Calculated properties

| Compound | Symmetry | Functional | Result |
|---|---|---|---|
| LaPt5 | #191 | GGA-PBE | net magnetic moment μ 0.0 μ_B/atom |
| pseudobrookite-type magnesium dititanate | - | r2SCAN meta-GGA | clamped-ion permittivity ε∞ computed with the r2SCAN functional 4.70 |
| Cl2·H2O | #4 | r2SCAN+D4 | atomic volume 17 Å3/atom |
| YNi3Mn4O12 | #204 | r2SCAN meta-GGA | net magnetic moment μ 0.3 μ_B/atom |